Simulation summary

PBE run on ordered ScAl₀.₅Ga₀.₅O₃ (space group R3̄), at 15 GPa finished: direction-averaged hole mass mh (harmonic mean) = 1.095 m0
SCAN run on CaB2PtO6 (space group R-3), +1.5% biaxial strain in the (10-10) plane, other dimensions held (remark: doubtful) finished: direction-averaged hole mass mh (harmonic mean) = 2.313 m0